{"formula": "Ba1 P2 Ti2", "sg": "I4/mmm", "xc": "r2SCAN+SOC", "mean atomic volume [Å^3/atom]": 22.2}
{"formula": "Mo7 Ti1", "sg": "P4/mmm", "xc": "N12", "mean atomic volume [Å^3/atom]": 15.4}
{"formula": "Br2 Cl4 Ti1 Y1", "sg": "P1", "xc": "r2SCAN+D3(BJ)", "mean atomic volume [Å^3/atom]": 28.6}
{"formula": "LaYNi2", "sg": "Pm", "xc": "HSE", "mean atomic volume [Å^3/atom]": 21.3}
{"formula": "Al1 Ga1 Mg1", "sg": "I4mm", "xc": "GGA-PBEsol", "mean atomic volume [Å^3/atom]": 18.2}
{"formula": "ordered RbMgAs0.5Sb0.5", "sg": "P4mm", "xc": "optPBE-vdW", "mean atomic volume [Å^3/atom]": 31.8}
{"formula": "InGaSbAs", "sg": "P4/nmm", "xc": "GGA-PBEsol", "mean atomic volume [Å^3/atom]": 22.7}
{"formula": "Ge1 Pd1 Zr1", "sg": "P-6m2", "xc": "r²SCAN", "mean atomic volume [Å^3/atom]": 17.2}